Task: estimate the r²SCAN result for CaYZn (I4mm).
Answer: imaginary part of the interband dielectric function at 3 eV 5.6 and imaginary part of the interband dielectric function at 5 eV 4.5

Task: estimate the r²SCAN result for monoclinic Pd8Cu2Ge (C2/m).
Answer: imaginary part of the interband dielectric function at 3 eV 11 and imaginary part of the interband dielectric function at 5 eV 5.6

Q: What does r²SCAN give for ScAg2Al (P63/mmc)?
A: The imaginary part of the interband dielectric function at 0.5 eV is 58, the imaginary part of the interband dielectric function at 0.75 eV is 35, the imaginary part of the interband dielectric function at 1 eV is 22, the imaginary part of the interband dielectric function at 1.25 eV is 17, the imaginary part of the interband dielectric function at 1.5 eV is 12 and the imaginary part of the interband dielectric function at 2 eV is 19.

Task: estimate the r²SCAN result for monoclinic SrAu3Sn2 (C2/m).
Answer: imaginary part of the interband dielectric function at 3 eV 13 and imaginary part of the interband dielectric function at 5 eV 4.6

Q: What does r²SCAN give for orthorhombic Sc3TaN4 (Cmmm)?
A: The imaginary part of the interband dielectric function at 3 eV is 2.7 and the imaginary part of the interband dielectric function at 5 eV is 5.2.

Task: estimate the r²SCAN result for ScWB3 (Cmcm).
Answer: imaginary part of the interband dielectric function at 0.5 eV 54, imaginary part of the interband dielectric function at 0.75 eV 38, imaginary part of the interband dielectric function at 1 eV 32, imaginary part of the interband dielectric function at 1.25 eV 28, imaginary part of the interband dielectric function at 1.5 eV 26 and imaginary part of the interband dielectric function at 2 eV 22

Task: estimate the r2SCAN+rVV10 result for monoclinic La4OsPtBr2 (P2/m).
Answer: imaginary part of the interband dielectric function at 0.5 eV 37, imaginary part of the interband dielectric function at 0.75 eV 24, imaginary part of the interband dielectric function at 1 eV 11, imaginary part of the interband dielectric function at 1.25 eV 7.5, imaginary part of the interband dielectric function at 1.5 eV 6.4 and imaginary part of the interband dielectric function at 2 eV 7.9

Q: What does r²SCAN give for ScPd4Ag3 (I4/mmm)?
A: The imaginary part of the interband dielectric function at 0.5 eV is 49, the imaginary part of the interband dielectric function at 0.75 eV is 69, the imaginary part of the interband dielectric function at 1 eV is 32, the imaginary part of the interband dielectric function at 1.25 eV is 22, the imaginary part of the interband dielectric function at 1.5 eV is 24 and the imaginary part of the interband dielectric function at 2 eV is 23.

Task: estimate the r²SCAN result for ErPt2Si (Pnma).
Answer: imaginary part of the interband dielectric function at 3 eV 13 and imaginary part of the interband dielectric function at 5 eV 8.0

Task: estimate the r²SCAN result for NbNiRuIr (Pmmm).
Answer: imaginary part of the interband dielectric function at 3 eV 28 and imaginary part of the interband dielectric function at 5 eV 9.6

Q: What does r²SCAN give for orthorhombic LaIr2P (Cmcm)?
A: The imaginary part of the interband dielectric function at 3 eV is 16 and the imaginary part of the interband dielectric function at 5 eV is 9.9.

Q: What does r²SCAN give for cubic Ti7VN8 (Fm-3m)?
A: The imaginary part of the interband dielectric function at 0.5 eV is 84, the imaginary part of the interband dielectric function at 0.75 eV is 49, the imaginary part of the interband dielectric function at 1 eV is 38, the imaginary part of the interband dielectric function at 1.25 eV is 16, the imaginary part of the interband dielectric function at 1.5 eV is 11 and the imaginary part of the interband dielectric function at 2 eV is 5.6.

Task: estimate the r²SCAN result for orthorhombic Pd3Pt3Ga2 (Pmmm).
Answer: imaginary part of the interband dielectric function at 0.5 eV 32, imaginary part of the interband dielectric function at 0.75 eV 31, imaginary part of the interband dielectric function at 1 eV 29, imaginary part of the interband dielectric function at 1.25 eV 24, imaginary part of the interband dielectric function at 1.5 eV 27 and imaginary part of the interband dielectric function at 2 eV 38

Task: estimate the r²SCAN result for orthorhombic Y6AuIn5 (Cmmm).
Answer: imaginary part of the interband dielectric function at 0.5 eV 22, imaginary part of the interband dielectric function at 0.75 eV 25, imaginary part of the interband dielectric function at 1 eV 30, imaginary part of the interband dielectric function at 1.25 eV 35, imaginary part of the interband dielectric function at 1.5 eV 31 and imaginary part of the interband dielectric function at 2 eV 23

Q: What does r2SCAN+rVV10 give for cubic La4AsSe3 (Pm-3m)?
A: The imaginary part of the interband dielectric function at 3 eV is 3.4 and the imaginary part of the interband dielectric function at 5 eV is 7.3.

Task: estimate the r²SCAN result for orthorhombic Mg2NbIr3 (Cmmm).
Answer: imaginary part of the interband dielectric function at 3 eV 22 and imaginary part of the interband dielectric function at 5 eV 12

Q: What does r²SCAN give for tetragonal Ru4AlSi3 (I4/mmm)?
A: The imaginary part of the interband dielectric function at 0.5 eV is 16, the imaginary part of the interband dielectric function at 0.75 eV is 4.3, the imaginary part of the interband dielectric function at 1 eV is 2.0, the imaginary part of the interband dielectric function at 1.25 eV is 1.5, the imaginary part of the interband dielectric function at 1.5 eV is 2.6 and the imaginary part of the interband dielectric function at 2 eV is 7.1.

Q: What does r²SCAN give for orthorhombic Mg5Pt6Cu (Immm)?
A: The imaginary part of the interband dielectric function at 3 eV is 11 and the imaginary part of the interband dielectric function at 5 eV is 5.8.

Q: What does r2SCAN+U give for cubic Sr4Fe3InO12 (Im-3m)?
A: The imaginary part of the interband dielectric function at 3 eV is 7.3 and the imaginary part of the interband dielectric function at 5 eV is 1.4.

Q: What does r2SCAN+rVV10 give for Ba3La3YSe8 (R-3m)?
A: The imaginary part of the interband dielectric function at 0.5 eV is 1.4, the imaginary part of the interband dielectric function at 0.75 eV is 3.9, the imaginary part of the interband dielectric function at 1 eV is 1.1, the imaginary part of the interband dielectric function at 1.25 eV is 0.64, the imaginary part of the interband dielectric function at 1.5 eV is 0.58 and the imaginary part of the interband dielectric function at 2 eV is 0.85.

Task: estimate the r2SCAN+rVV10 result for In3Te2Se2 (C2/m).
Answer: imaginary part of the interband dielectric function at 3 eV 17 and imaginary part of the interband dielectric function at 5 eV 10

Task: estimate the r²SCAN result for Mo2FeGaN (P4/mmm).
Answer: imaginary part of the interband dielectric function at 3 eV 16 and imaginary part of the interband dielectric function at 5 eV 11

Task: estimate the r²SCAN result for orthorhombic MgPd3Au4 (C222).
Answer: imaginary part of the interband dielectric function at 3 eV 9.8 and imaginary part of the interband dielectric function at 5 eV 5.0

Task: estimate the r²SCAN result for tetragonal ordered Ta0.5Nb0.5Ir3 (P4/mmm).
Answer: imaginary part of the interband dielectric function at 3 eV 41 and imaginary part of the interband dielectric function at 5 eV 14

Q: What does r²SCAN give for orthorhombic NiAsTe (Pmn21)?
A: The imaginary part of the interband dielectric function at 3 eV is 17 and the imaginary part of the interband dielectric function at 5 eV is 7.4.

Q: What does r²SCAN give for orthorhombic La3In7 (Cmmm)?
A: The imaginary part of the interband dielectric function at 0.5 eV is 84, the imaginary part of the interband dielectric function at 0.75 eV is 75, the imaginary part of the interband dielectric function at 1 eV is 63, the imaginary part of the interband dielectric function at 1.25 eV is 49, the imaginary part of the interband dielectric function at 1.5 eV is 36 and the imaginary part of the interband dielectric function at 2 eV is 22.

Q: What does r²SCAN give for TiNbMoCo (F-43m)?
A: The imaginary part of the interband dielectric function at 3 eV is 27 and the imaginary part of the interband dielectric function at 5 eV is 13.

Q: What does r²SCAN give for Sc4Rh2Pt3 (C2/m)?
A: The imaginary part of the interband dielectric function at 0.5 eV is 84, the imaginary part of the interband dielectric function at 0.75 eV is 59, the imaginary part of the interband dielectric function at 1 eV is 38, the imaginary part of the interband dielectric function at 1.25 eV is 24, the imaginary part of the interband dielectric function at 1.5 eV is 20 and the imaginary part of the interband dielectric function at 2 eV is 16.

Q: What does r²SCAN give for orthorhombic CaNiGeSi (Cmcm)?
A: The imaginary part of the interband dielectric function at 3 eV is 11 and the imaginary part of the interband dielectric function at 5 eV is 7.9.

Task: estimate the r²SCAN result for orthorhombic Ni6ZnAl5 (Cmmm).
Answer: imaginary part of the interband dielectric function at 3 eV 12 and imaginary part of the interband dielectric function at 5 eV 8.3

Q: What does r2SCAN+rVV10 give for 2H-VTe2?
A: The imaginary part of the interband dielectric function at 3 eV is 18 and the imaginary part of the interband dielectric function at 5 eV is 5.5.

Q: What does r²SCAN give for hexagonal Y3PdSn3Ge2 (P-62m)?
A: The imaginary part of the interband dielectric function at 0.5 eV is 104, the imaginary part of the interband dielectric function at 0.75 eV is 42, the imaginary part of the interband dielectric function at 1 eV is 32, the imaginary part of the interband dielectric function at 1.25 eV is 20, the imaginary part of the interband dielectric function at 1.5 eV is 23 and the imaginary part of the interband dielectric function at 2 eV is 23.